DFT results

- Rh(acac)(CO) surface species (acac = 2,4-pentanedionate) on (111)-oriented Rh, acac: acetylacetonate: rev-vdW-DF2 nearest-neighbour distance from adsorbate Rh to surface Rh 2.45 angstrom, minimum bond length from adsorbed-species carbon to surface rhodium 2.00 angstrom, minimum bond length from adsorbed-species oxygen to surface rhodium 2.18 angstrom, longest C-C bond length in the adsorbate 1.51 angstrom, largest Rh-O bond length inside the adsorbate 2.15 angstrom, largest C-O bond length inside the adsorbate 1.35 angstrom